Calculated properties

compound, symmetry, system, method, remark, work function [eV]
B2 TiCo, -, "(110) surface, slab thickness = 8.4 Å", r²SCAN, doubtful, 4.13
tetragonal tantalum molybdenum nitride (TaMoN), P4/nmm, "(100) surface, slab thickness = 7.7 Å", LDA, -, 3.85
Hf3Si2, P4/mbm, "(100) surface, 3.5 Å film", r²SCAN, -, 3.84
orthorhombic intermetallic Cu2InAl3, Fmm2, "(110) surface, slab thickness = 8.6 Å", WC, -, 4.07
orthorhombic Co2P, -, "(001) surface, slab thickness = 6.5 Å", PBEsol, -, 4.93
zirconium tin selenide (ZrSnSe4), -, "In substituting for Sn in a sheet, 1 of 6 replaced", PBEsol, -, 5.93
tin magnesium titanium telluride (SnMgTiTe4), -, 2D form, r²SCAN, doubtful, 5.06
trigonal titanium vanadium aluminum carbide (TiV3Al2C2), P3m1, "(11-20) surface, slab thickness = 5.8 Å", revPBE, -, 3.26